DFT results

formula	space group	case	theory	remark	m$_{h}$* (harmonic average over directions) [mₑ]
ZnSiO$_{3}$	Cm	-2% isotropic strain within the (001) plane	PBE+D4	doubtful	1.451
BiAlPb$_{2}$O$_{6}$	Fm$\bar{3}$m	external pressure of 4 GPa	GLLB-SC	doubtful: the differences between the cells may be largely numerical noise or rounding	0.737
MoW$_{2}$S$_{5}$Se	Cm	-	PBE+D3(BJ)	-	0.682
AlLuYN$_{3}$	Imm2	external pressure of 4 GPa	DFT (PBE)	-	0.393